When Ba2ZrPbO6 (Fm-3m, no. 225) is calculated with HSE06 (remark: doubtful: it includes the strain energy of another functional's geometry), the mixing enthalpy with respect to Pm-3m BaZrO3 and Pm-3m BaPbO3 is -15.11 meV per atom.